Q: What does HSE06 give for Hg3PtSn8 in Pm-3m (remark: without LO-TO splitting)?
A: The top optical phonon is 130 cm⁻¹.

Task: estimate the r2SCAN result for Sr4OSe3 in P4/mmm (remark: without LO-TO splitting).
Answer: top optical phonon 309 cm⁻¹

Q: What does r2SCAN give for Cs4SiCN4 in C2/m (remark: without LO-TO splitting)?
A: The top optical phonon is 1951 cm⁻¹.

Q: What does PET-OMat-S+D3(BJ) (machine-learned potential) give for CdHgZn2Se4 in P-42m (remark: without LO-TO splitting)?
A: The top optical phonon is 204 cm⁻¹.

Q: What does PET-OMat-S (machine-learned potential) give for ZnMoN2 in P63mc (remark: without LO-TO splitting)?
A: The top optical phonon is 806 cm⁻¹.

Task: estimate the PBEsol result for RbMgCsF4 in I4mm (on the lattice of RbMgTlF4) (remark: without LO-TO splitting).
Answer: top optical phonon 441 cm⁻¹

Q: What does PBEsol give for TiCo3Ga4 in P4/mmm (remark: without LO-TO splitting)?
A: The top optical phonon is 262 cm⁻¹.

Q: What does HSEsol give for AlPt5P in P4/mmm (remark: without LO-TO splitting)?
A: The top optical phonon is 370 cm⁻¹.

Q: What does HSE06 give for Mg2SnSe4 in I-42m (remark: without LO-TO splitting)?
A: The top optical phonon is 275 cm⁻¹.

Q: What does PBEsol give for HfAuZnIn in F-43m (remark: without LO-TO splitting)?
A: The top optical phonon is 148 cm⁻¹.

Task: estimate the r2SCAN result for BaHfP2 in R-3m (remark: without LO-TO splitting).
Answer: top optical phonon 321 cm⁻¹

Task: estimate the PBEsol result for BaCaCu2P2 in P-3m1 (remark: without LO-TO splitting).
Answer: top optical phonon 278 cm⁻¹

Q: What does PBEsol give for Sc5Al2N7 in R-3m (+0.5% biaxial strain in the (0001) plane) (remark: without LO-TO splitting)?
A: The top optical phonon is 707 cm⁻¹.

Task: estimate the r2SCAN result for KMoCl6 in R-3 (remark: without LO-TO splitting).
Answer: top optical phonon 361 cm⁻¹

Q: What does PBEsol give for InBi in P4/nmm (remark: without LO-TO splitting)?
A: The top optical phonon is 117 cm⁻¹.

Q: What does PBEsol give for Sr4CdS5 in I4/mmm (remark: without LO-TO splitting)?
A: The top optical phonon is 321 cm⁻¹.